Simulation summary

When the m-HfO2(-111)-supported Mo_2 cluster (bare support) (lowest form found, unreacted with the surface) is calculated with PBEsol (remark: the same calculation in r2SCAN+rVV10 missed its lab check; rests on an intact structure that is metastable against reacting with the surface), the average adatom–adatom binding energy per atom of the cluster, isolated-adatom reference (positive = attractive) is 2.32 eV and the detachment energy of one atom to an isolated adatom is 4.64 eV.
When a 2-atom Pt cluster on Si(111), with one H on each top Si atom (lowest form found, including any reaction with the surface) is calculated with PBEsol (remark: the same calculation in r2SCAN+rVV10 missed its lab check; it reacts with the surface, and a lower structure may well be missing), the average adatom–adatom binding energy per atom of the cluster, isolated-adatom reference (positive = attractive) is 0.29 eV and the E_form per atom (vs. bulk metal) is 0.87 eV.
When 6-atom Cu cluster on α-SiO2(101) (cristobalite) with a surface F density of 4.9 nm⁻² (lowest form found, unreacted with the surface) is calculated with rev-vdW-DF2 (remark: the same calculation in r2SCAN+rVV10 missed its lab check), the average adatom–adatom binding energy per atom of the cluster, isolated-adatom reference (positive = attractive) is 1.81 eV, the E_form per atom (vs. bulk metal) is 1.65 eV, the binding energy per atom relative to free atoms (positive = bound) is 1.95 eV, the dissociation energy into adsorbed 4-atom and 2-atom clusters is 2.35 eV and the dissociation energy into adsorbed 3-atom and 3-atom clusters is 3.48 eV.
We ran rev-vdW-DF2 on a 2-atom Rh cluster on bare α-Al2O3(0001) (lowest form found, unreacted with the surface) (remark: the same calculation in r2SCAN+rVV10 missed its lab check; the flat form isn't level) and found that its average adatom–adatom binding energy per atom of the cluster, isolated-adatom reference (positive = attractive) is 0.70 eV, its detachment energy of one atom to an isolated adatom is 1.41 eV, its E_form per atom (vs. bulk metal) is 3.11 eV and its binding energy per atom relative to free atoms (positive = bound) is 3.00 eV.
When a 6-atom Mo cluster on TiN(111), with a full layer of O in the places of the next N, and H on one O in three (lowest form found, unreacted with the surface) is calculated with PBEsol (remark: the same calculation in r2SCAN+rVV10 missed its lab check; rests on an intact structure that is metastable against reacting with the surface; an idealized termination), the average adatom–adatom binding energy per atom of the cluster, isolated-adatom reference (positive = attractive) is 1.97 eV, the detachment energy of one atom to an isolated adatom is 3.33 eV, the E_form per atom (vs. bulk metal) is 2.59 eV, the binding energy per atom relative to free atoms (positive = bound) is 4.53 eV, the dissociation energy into adsorbed 4-atom and 2-atom clusters is 5.12 eV and the dissociation energy into adsorbed 3-atom and 3-atom clusters is 5.71 eV.
When an adsorbed ruthenium cluster of 2 atoms on clean NiAl(110) (lowest form found, unreacted with the surface) is calculated with r²SCAN+rVV10 (remark: this method missed its lab check), the average adatom–adatom binding energy per atom of the cluster, isolated-adatom reference (positive = attractive) is 0.14 eV, the detachment energy of one atom to an isolated adatom is 0.28 eV, the E_form per atom (vs. bulk metal) is 1.99 eV and the binding energy per atom relative to free atoms (positive = bound) is 4.68 eV.
When a 3-atom Rh cluster on bare cubic TaN(100), distorted (lowest form found, unreacted with the surface) is calculated with PBEsol (remark: the same calculation in r2SCAN+rVV10 missed its lab check; a soft, vacancy-free slab, unlike the real crystal), the average adatom–adatom binding energy per atom of the cluster, isolated-adatom reference (positive = attractive) is 0.30 eV, the detachment energy of one atom to an isolated adatom is 0.50 eV, the E_form per atom (vs. bulk metal) is 1.14 eV and the binding energy per atom relative to free atoms (positive = bound) is 5.54 eV.
We ran RPBE on an adsorbed copper cluster of 3 atoms on clean RuO2(110) (lowest form found, unreacted with the surface) (remark: the same calculation in r2SCAN+rVV10 missed its lab check; the slab's magnetism may be an artefact) and found that its average adatom–adatom binding energy per atom of the cluster, isolated-adatom reference (positive = attractive) is 0.62 eV, its detachment energy of one atom to an isolated adatom is 0.57 eV, its E_form per atom (vs. bulk metal) is 0.71 eV and its binding energy per atom relative to free atoms (positive = bound) is 2.33 eV.
We ran r²SCAN+rVV10 on Ru2 cluster adsorbed on monolayer MoS2 (lowest form found, unreacted with the surface) (remark: this method missed its lab check; a much lower form may have been missed; rests on an intact structure that is metastable against reacting with the surface) and found that its average adatom–adatom binding energy per atom of the cluster, isolated-adatom reference (positive = attractive) is 0.39 eV, its detachment energy of one atom to an isolated adatom is 0.78 eV, its E_form per atom (vs. bulk metal) is 3.44 eV and its binding energy per atom relative to free atoms (positive = bound) is 3.23 eV.
We ran rev-vdW-DF2 on Ag_4 on 2D hexagonal BN (monolayer) (lowest form found, unreacted with the surface) (remark: the same calculation in r2SCAN+rVV10 missed its lab check) and found that its average adatom–adatom binding energy per atom of the cluster, isolated-adatom reference (positive = attractive) is 1.16 eV, its detachment energy of one atom to an isolated adatom is 1.94 eV, its E_form per atom (vs. bulk metal) is 1.42 eV, its binding energy per atom relative to free atoms (positive = bound) is 1.35 eV and its dissociation energy into adsorbed 2-atom and 2-atom clusters is 0.98 eV.
We ran r²SCAN+rVV10 on a 5-atom W cluster on bare TaC(100) (lowest form found, unreacted with the surface) (remark: this method missed its lab check; the program warned about an electronic state) and found that its average adatom–adatom binding energy per atom of the cluster, isolated-adatom reference (positive = attractive) is 2.13 eV, its detachment energy of one atom to an isolated adatom is 2.39 eV, its E_form per atom (vs. bulk metal) is 1.94 eV, its binding energy per atom relative to free atoms (positive = bound) is 6.41 eV and its dissociation energy into adsorbed 3-atom and 2-atom clusters is 3.71 eV.
We ran RPBE on a 4-atom titanium cluster supported on bare β-Mo2N(001) (lowest form found, unreacted with the surface) (remark: the same calculation in r2SCAN+rVV10 missed its lab check; rests on an intact structure that is metastable against reacting with the surface) and found that its average adatom–adatom binding energy per atom of the cluster, isolated-adatom reference (positive = attractive) is 0.65 eV, its detachment energy of one atom to an isolated adatom is 1.21 eV, its E_form per atom (vs. bulk metal) is 0.32 eV, its binding energy per atom relative to free atoms (positive = bound) is 4.50 eV and its dissociation energy into adsorbed 2-atom and 2-atom clusters is 1.55 eV.
We ran RPBE on Ni3 cluster on Mo(110) (lowest form found, unreacted with the surface) (remark: the same calculation in r2SCAN+rVV10 missed its lab check) and found that its average adatom–adatom binding energy per atom of the cluster, isolated-adatom reference (positive = attractive) is 0.15 eV, its detachment energy of one atom to an isolated adatom is 0.25 eV, its E_form per atom (vs. bulk metal) is -0.11 eV and its binding energy per atom relative to free atoms (positive = bound) is 4.25 eV.
We ran PBEsol on Ta4 cluster on Ru(0001) (lowest form found, unreacted with the surface) (remark: the same calculation in r2SCAN+rVV10 missed its lab check) and found that its average adatom–adatom binding energy per atom of the cluster, isolated-adatom reference (positive = attractive) is -0.11 eV, its detachment energy of one atom to an isolated adatom is -0.19 eV, its E_form per atom (vs. bulk metal) is 0.41 eV, its binding energy per atom relative to free atoms (positive = bound) is 8.52 eV and its dissociation energy into adsorbed 2-atom and 2-atom clusters is -0.05 eV.